DFT results

## gaseous PH2(SiH3), name: (silyl)phosphine
r2SCAN-D4//ωB97X-D3(BJ) results
remark: not checked against measurements; the ion is at best metastable
electron affinity (adiabatic): -0.41 eV
negative-ion vertical detachment energy: 0.74 eV

## gaseous SiF3I, name: trifluoroiodosilane
CCSD(T)//ωB97X-D3(BJ) results
remark: not checked against measurements
electron affinity (adiabatic): 0.64 eV
negative-ion vertical detachment energy: 2.54 eV

## gaseous CF3CCH2
ωB97M-V//ωB97X-D3(BJ) results
remark: not checked against measurements
electron affinity (adiabatic): 1.96 eV

## gaseous C3H5 (SMILES [CH]1CC1)
ωB97M-V//ωB97X-D3(BJ) results
remark: not checked against measurements
electron affinity (adiabatic): 0.35 eV

## gaseous CS, name: carbon monosulfide
ωB97M-V//ωB97X-D3(BJ) results
remark: not checked against measurements
electron affinity (adiabatic): 0.07 eV
negative-ion vertical detachment energy: 0.27 eV

## gaseous SiHCl2Br, name: bromodichlorosilane
PBE0-D3(BJ)//ωB97X-D3(BJ) results
remark: not checked against measurements
electron affinity (adiabatic): 0.78 eV
negative-ion vertical detachment energy: 2.75 eV

## gaseous SnMe2(acac), name: (acetylacetonato)dimethyltin
ωB97M-V//ωB97X-D3(BJ) results
remark: not checked against measurements
adiabatic electron affinity (rearranged anion): 2.21 eV

## gaseous TaH2F2, name: difluorodihydridotantalum
r2SCAN-D4//ωB97X-D3(BJ) results
remark: not checked against measurements; a ground state's spin is unsure
electron affinity (adiabatic): 0.60 eV
negative-ion vertical detachment energy: 1.15 eV

## gaseous TiF3(AsH3), name: (arsine)trifluorotitanium
ωB97M-V//ωB97X-D3(BJ) results
remark: not checked against measurements
electron affinity (adiabatic): 0.87 eV

## gaseous GaEt3, name: triethylgallium (TEGa)
ωB97M-V//ωB97X-D3(BJ) results
remark: not checked against measurements; the ion is at best metastable
electron affinity (adiabatic): -0.09 eV
negative-ion vertical detachment energy: 0.67 eV

## gaseous PF3, name: phosphorus trifluoride
r2SCAN-D4//ωB97X-D3(BJ) results
remark: not checked against measurements; the ion is at best metastable
electron affinity (adiabatic): -0.17 eV
negative-ion vertical detachment energy: 2.41 eV

## gaseous SiF2(OPh), name: difluoro(phenoxo)silicon
ωB97M-V//ωB97X-D3(BJ) results
remark: not checked against measurements
electron affinity (adiabatic): 2.56 eV

## gaseous MnCl(CO), name: carbonylchloromanganese
PBE0-D3(BJ)//ωB97X-D3(BJ) results
remark: not checked against measurements; the ion may have a lower form
electron affinity (adiabatic): 1.22 eV
negative-ion vertical detachment energy: 1.53 eV

## gaseous SbI2, name: antimony diiodide
PBE0-D3(BJ)//ωB97X-D3(BJ) results
remark: not checked against measurements; a ground state's spin is unsure
electron affinity (adiabatic): 2.14 eV

## gaseous NbCl3(SMe), name: trichloro(methanethiolato)niobium
ωB97M-V//ωB97X-D3(BJ) results
remark: not checked against measurements
electron affinity (adiabatic): 2.25 eV

## gaseous Ni(O2CH), name: (formato)nickel
PBE0-D3(BJ)//ωB97X-D3(BJ) results
remark: not checked against measurements; a ground state's spin is unsure
electron affinity (adiabatic): 0.95 eV
negative-ion vertical detachment energy: 1.39 eV

## gaseous ReH3, name: rhenium trihydride
r2SCAN-D4//ωB97X-D3(BJ) results
remark: not checked against measurements; a ground state's spin is unsure; the ion may have a lower form
electron affinity (adiabatic): 1.13 eV

## gaseous TeH, name: tellurium monohydride
ωB97M-V//ωB97X-D3(BJ) results
electron affinity (adiabatic): 1.97 eV

## gaseous InMe(StBu), name: (tert-butanethiolato)(methyl)indium
ωB97M-V//ωB97X-D3(BJ) results
remark: not checked against measurements
electron affinity (adiabatic): 1.89 eV

## gaseous Si2H3, name: disilenyl radical
PBE0-D3(BJ)//ωB97X-D3(BJ) results
remark: this method's mean absolute error is over its lab check's limit
electron affinity (adiabatic): 2.11 eV

## gaseous CH3CH2CH(CH3)NH
ωB97M-V//ωB97X-D3(BJ) results
remark: not checked against measurements
electron affinity (adiabatic): 0.75 eV

## gaseous TeF3, name: tellurium trifluoride
r2SCAN-D4//ωB97X-D3(BJ) results
remark: this method's mean absolute error is over its lab check's limit
electron affinity (adiabatic): 2.82 eV

## gaseous Mo(NtBu)Br2, name: dibromo(tert-butylimido)molybdenum
ωB97M-V//ωB97X-D3(BJ) results
remark: not checked against measurements; a ground state's spin is unsure
electron affinity (adiabatic): 1.70 eV
negative-ion vertical detachment energy: 2.35 eV

## gaseous Ta(NMe2)3, name: tris(dimethylamido)tantalum
B2GP-PLYP-D3(BJ)//ωB97X-D3(BJ) results
remark: not checked against measurements; spin-contaminated; an electronic state is unsure; the ion is at best metastable
electron affinity (adiabatic): -0.43 eV
negative-ion vertical detachment energy: 0.04 eV

## gaseous CH2=CHCN, name: acrylonitrile
B2GP-PLYP-D3(BJ)//ωB97X-D3(BJ) results
remark: more diffuse functions might bind the anion more; the ion is at best metastable; a dipole-bound anion wouldn't show in this basis
electron affinity (adiabatic): -0.08 eV

## gaseous BF2(OMe2), name: (dimethyl ether)difluoroboron
ωB97M-V//ωB97X-D3(BJ) results
remark: not checked against measurements
adiabatic electron affinity (anion is a weakly bound complex of fragments): 1.03 eV

## gaseous GaMe2(iBu), name: isobutyldimethylgallium
B2GP-PLYP-D3(BJ)//ωB97X-D3(BJ) results
remark: not checked against measurements; the ion is at best metastable
electron affinity (adiabatic): -0.13 eV
negative-ion vertical detachment energy: 0.63 eV

## gaseous RhI4, name: rhodium tetraiodide
ωB97M-V//ωB97X-D3(BJ) results
remark: not checked against measurements; a ground state's spin is unsure
electron affinity (adiabatic): 4.29 eV

## gaseous SiBr(OMe)3, name: bromotrimethoxysilane
ωB97M-V//ωB97X-D3(BJ) results
remark: not checked against measurements; the ion is at best metastable
electron affinity (adiabatic): -0.50 eV
negative-ion vertical detachment energy: 1.93 eV

## gaseous ZrCl3, name: zirconium trichloride
r2SCAN-D4//ωB97X-D3(BJ) results
remark: not checked against measurements; a ground state's spin is unsure
electron affinity (adiabatic): 1.28 eV
negative-ion vertical detachment energy: 1.36 eV

## gaseous C2F5Br, name: bromopentafluoroethane
B2GP-PLYP-D3(BJ)//ωB97X-D3(BJ) results
remark: not checked against measurements
electron affinity (adiabatic): 1.06 eV
negative-ion vertical detachment energy: 3.32 eV

## gaseous C4H2F5 (SMILES FC1[CH]C(F)(F)C1(F)F)
ωB97M-V//ωB97X-D3(BJ) results
remark: not checked against measurements
electron affinity (adiabatic): 2.69 eV